DFT results

At the ωB97M-V with measured sublimation enthalpies level, the reaction Ru(tmm)(CO)3(g) + 5/2 HCHO(g) → Ru(s) + 2 C2H4(g) + 11/2 CO(g) + 3/2 H2(g) (tmm: trimethylenemethane) (remark: this method missed its lab check) shows a reaction enthalpy at 298 K of 1.22 eV.

According to r2SCAN ΔSCF on r2SCAN+rVV10 geometries, a surface N atom (bonded to H and Si, and to C of the adsorbate; 0.4 Å below the adsorbate-free surface's top heavy atom) beside reacted MeCHO (inserted into a surface Si-N bond) on amorphous Si₃N₄ bearing 4.3 NH₂ groups and 4.3 NH groups per square nanometer (coverage 0.86 per nm²) (remark: its lab check passed, but had no case like this; one small patch, and a learned potential made the glass; the surface is metastable, as it has a lower form; other products may be lower) has a core-level N 1s binding energy (from the vacuum level of the adsorbate-free surface, calibrated to one measured line) of 402.12 eV, a core-level N 1s binding-energy shift (relative to the substrate's own line) of 1.10 eV, an initial-state part of the N 1s shift (relative to the substrate's own line) of 0.49 eV and a final-state (screening) part of the N 1s shift (relative to the substrate's own line) of 0.61 eV.

According to r2SCAN+rVV10, HCHO adsorbed on α-quartz SiO2(0001) with 9.7 geminal silanols per nm² (coverage 0.70 per nm², intact) (remark: at best metastable, as a reacted form is lower in r2SCAN+rVV10) has a net Bader charge on the adsorbate of 0.01 e and a vacuum level shift on adsorption of -0.45 eV.

At the PBE0-D3(BJ) level, the gas-phase reaction SiCl3 → SiCl2 + Cl shows a bond dissociation enthalpy at 298 K of 293.0 kJ/mol and a reaction entropy at 298 K and 1 bar of 127 J/(mol K).